{"compound": "CoPdNi4", "space_group": "C2/m", "system": "-1.5% uniaxial strain along [100]", "method": "HSE06", "remark": "doubtful: the cells may be in different spin or electronic states, so their differences needn't come from the stated change", "near-Fermi-level density of states (DOS, window half-width ≈ 0.2 eV) [states/eV per atom]": 0.311, "spin polarization ratio near the Fermi energy [%]": -31.68, "maximum local spin moment [μB]": 2.106}
{"compound": "Mo2NbSe2Te4", "space_group": "P3m1, No. 156", "method": "PBEsol+SOC", "near-Fermi-level density of states (DOS, window half-width ≈ 0.2 eV) [states/eV per atom]": 0.522}
{"compound": "Sc2LaSi4", "space_group": "Immm, No. 71", "system": "under biaxial strain of -1.5% in the (001) plane", "method": "r2SCAN", "near-Fermi-level density of states (DOS, window half-width ≈ 0.2 eV) [states/eV per atom]": 0.406, "strain energy E_s [meV/atom]": 6.502, "average in-plane stress (tensile positive) [GPa]": -3.589}
{"compound": "HgInO", "space_group": "Cmme, No. 67", "method": "r²SCAN+rVV10", "near-Fermi-level density of states (DOS, window half-width ≈ 0.2 eV) [states/eV per atom]": 0.321}
{"compound": "TiTaGe", "space_group": "P4/nmm", "method": "r2SCAN", "near-Fermi-level density of states (DOS, window half-width ≈ 0.2 eV) [states/eV per atom]": 0.548}
{"compound": "Cu5Ti", "space_group": "F-43m, No. 216", "system": "+1.5% uniaxial deformation along [110], cell otherwise fixed", "method": "HSE06", "near-Fermi-level density of states (DOS, window half-width ≈ 0.2 eV) [states/eV per atom]": 0.489, "strain energy E_s [meV/atom]": 1.968, "uniaxial stress (tension positive) [GPa]": 3.205}
{"compound": "TaS", "space_group": "P63/mmc", "method": "LDA", "near-Fermi-level density of states (DOS, window half-width ≈ 0.2 eV) [states/eV per atom]": 0.597, "mean carrier speed at the Fermi energy [10⁵ m/s]": 6.219}
{"compound": "VWSi2C4", "space_group": "P3m1", "system": "on the lattice of NbWSi2C4", "method": "r2SCAN", "near-Fermi-level density of states (DOS, window half-width ≈ 0.2 eV) [states/eV per atom]": 0.315}
{"compound": "L10 NiFe", "space_group": "P4/mmm, No. 123", "system": "under an applied pressure of 2 GPa", "method": "WC", "near-Fermi-level density of states (DOS, window half-width ≈ 0.2 eV) [states/eV per atom]": 0.641, "mean carrier speed at the Fermi energy [10⁵ m/s]": 4.473, "spin polarization ratio near the Fermi energy [%]": -20.82, "maximum local spin moment [μB]": 2.495, "observed": "Fe0.5Ni0.5 (alloy, Fm-3m) at ambient pressure: ordered moment = 2.6 μB (for Fe, neutron diffraction and magnetometry)"}
{"compound": "TiCu2Sr2Se5", "space_group": "C2/m, No. 12", "method": "PBEsol", "near-Fermi-level density of states (DOS, window half-width ≈ 0.2 eV) [states/eV per atom]": 0.218}
{"compound": "In3CuLu4", "space_group": "P4/mmm, No. 123", "system": "+2.4% (001) biaxial strain, out-of-plane dimension fixed", "method": "r2SCAN", "remark": "doubtful", "near-Fermi-level density of states (DOS, window half-width ≈ 0.2 eV) [states/eV per atom]": 0.604, "strain energy E_s [meV/atom]": 10.06}
{"compound": "IrCa2O4", "space_group": "I4/mmm, No. 139", "method": "LDA", "near-Fermi-level density of states (DOS, window half-width ≈ 0.2 eV) [states/eV per atom]": 0.481, "shear modulus (VRH average) [GPa]": 64.57, "polycrystalline Young's modulus (Hill) [GPa]": 173.3, "C11 [GPa]": 316.2, "C12 [GPa]": 165.1, "C13 [GPa]": 83.81}
{"compound": "Pt2Si3", "space_group": "P6_3/mmc, No. 194", "method": "OFR2", "near-Fermi-level density of states (DOS, window half-width ≈ 0.2 eV) [states/eV per atom]": 0.285}
{"compound": "PdPtIr2", "space_group": "P4/mmm, No. 123", "system": "at the lattice parameters of Ir2PtNi", "method": "r2SCAN", "near-Fermi-level density of states (DOS, window half-width ≈ 0.2 eV) [states/eV per atom]": 0.990, "mean carrier speed at the Fermi energy [10⁵ m/s]": 4.584}
{"compound": "ordered InFeS0.5Te1.5", "space_group": "P3m1, No. 156", "method": "r²SCAN+D3(BJ)", "near-Fermi-level density of states (DOS, window half-width ≈ 0.2 eV) [states/eV per atom]": 0.267, "spin polarization ratio near the Fermi energy [%]": 80.42, "maximum local spin moment [μB]": 2.928}
{"compound": "chromium monoboride", "space_group": "Cmcm, No. 63", "method": "PBEsol", "near-Fermi-level density of states (DOS, window half-width ≈ 0.2 eV) [states/eV per atom]": 0.669, "mean carrier speed at the Fermi energy [10⁵ m/s]": 3.396}
{"compound": "CuPTe3", "space_group": "Cmc2_1, No. 36", "system": "at the lattice parameters of CuAsTe3", "method": "PBEsol", "near-Fermi-level density of states (DOS, window half-width ≈ 0.2 eV) [states/eV per atom]": 0.125}
{"compound": "Cu3CeB", "space_group": "Pm-3m, No. 221", "system": "at the lattice parameters of CeRh3B", "method": "LDA", "remark": "doubtful", "near-Fermi-level density of states (DOS, window half-width ≈ 0.2 eV) [states/eV per atom]": 2.735, "maximum local spin moment [μB]": 0.758}
{"compound": "1T-titanium diselenide", "system": "under uniaxial strain of -1.5% in the [1-100] direction", "method": "MS2", "near-Fermi-level density of states (DOS, window half-width ≈ 0.2 eV) [states/eV per atom]": 0.226, "mean carrier speed at the Fermi energy [10⁵ m/s]": 3.536}
{"compound": "CoMn3V2", "space_group": "R-3m, No. 166", "method": "r2SCAN", "near-Fermi-level density of states (DOS, window half-width ≈ 0.2 eV) [states/eV per atom]": 1.077}
{"compound": "B2 RhZr", "method": "LDA", "near-Fermi-level density of states (DOS, window half-width ≈ 0.2 eV) [states/eV per atom]": 0.901, "mean carrier speed at the Fermi energy [10⁵ m/s]": 5.703}
{"compound": "CoCu3", "space_group": "I4/mmm", "method": "r2SCAN", "near-Fermi-level density of states (DOS, window half-width ≈ 0.2 eV) [states/eV per atom]": 0.381, "mean carrier speed at the Fermi energy [10⁵ m/s]": 6.428, "spin polarization ratio near the Fermi energy [%]": -26.13, "maximum local spin moment [μB]": 1.865, "orbital moment m_orb of the most strongly magnetic element [μB]": 0.069}
{"compound": "AlB2-type plutonium diboride", "space_group": "P6/mmm, No. 191", "method": "LDA (VWN)", "remark": "not the ground state", "near-Fermi-level density of states (DOS, window half-width ≈ 0.2 eV) [states/eV per atom]": 1.857, "mean carrier speed at the Fermi energy [10⁵ m/s]": 1.358, "spin polarization ratio near the Fermi energy [%]": 71.31, "maximum local spin moment [μB]": 3.707}
{"compound": "PuNTe", "space_group": "P4/nmm, No. 129", "system": "under biaxial strain of +2% in the (001) plane", "method": "PBEsol", "near-Fermi-level density of states (DOS, window half-width ≈ 0.2 eV) [states/eV per atom]": 1.686, "spin polarization ratio near the Fermi energy [%]": 72.29, "maximum local spin moment [μB]": 3.955, "strain energy E_s [meV/atom]": 8.585, "average in-plane stress (tensile positive) [GPa]": 3.870}
{"compound": "Nb3Hf2Te4", "space_group": "Cm, No. 8", "system": "applied [001]–[010] shear of +3.6%", "method": "HSE06", "near-Fermi-level density of states (DOS, window half-width ≈ 0.2 eV) [states/eV per atom]": 0.316}
{"compound": "Pt2CoFe", "space_group": "P4/mmm, No. 123", "method": "r2SCAN", "near-Fermi-level density of states (DOS, window half-width ≈ 0.2 eV) [states/eV per atom]": 0.413, "mean carrier speed at the Fermi energy [10⁵ m/s]": 5.801, "spin polarization ratio near the Fermi energy [%]": -31.28, "maximum local spin moment [μB]": 3.283}
{"compound": "SnFe7", "space_group": "I4/mmm, No. 139", "method": "BEEF-vdW", "near-Fermi-level density of states (DOS, window half-width ≈ 0.2 eV) [states/eV per atom]": 0.721, "spin polarization ratio near the Fermi energy [%]": -42.14, "maximum local spin moment [μB]": 2.531}
{"compound": "Mn2Ge", "space_group": "P63/mmc", "system": "-3% uniaxial strain along [0001]", "method": "PBEsol+SOC", "near-Fermi-level density of states (DOS, window half-width ≈ 0.2 eV) [states/eV per atom]": 1.005, "maximum local spin moment [μB]": 1.923, "maximum magnitude of the site-projected orbital moment [μB]": 0.032}
{"compound": "Nb2V3Mo", "space_group": "R-3m", "system": "-3% biaxial strain in the (0001) plane", "method": "r2SCAN", "remark": "doubtful: the average over energy may be far from the value at the Fermi level itself, and can even change the other way", "near-Fermi-level density of states (DOS, window half-width ≈ 0.2 eV) [states/eV per atom]": 0.642}
{"compound": "AlGaCuAu", "space_group": "F-43m, No. 216", "method": "HSEsol+SOC", "near-Fermi-level density of states (DOS, window half-width ≈ 0.2 eV) [states/eV per atom]": 0.352, "mean carrier speed at the Fermi energy [10⁵ m/s]": 8.542}
{"compound": "Al3Pd7", "space_group": "C2/m, No. 12", "system": "-2.4% (010) biaxial strain, out-of-plane dimension fixed", "method": "r²SCAN+SOC", "near-Fermi-level density of states (DOS, window half-width ≈ 0.2 eV) [states/eV per atom]": 0.284}
{"compound": "Sn4Pt3RhLa2", "space_group": "P-4m2, No. 115", "system": "under an applied pressure of 6 GPa", "method": "BLYP", "near-Fermi-level density of states (DOS, window half-width ≈ 0.2 eV) [states/eV per atom]": 0.658}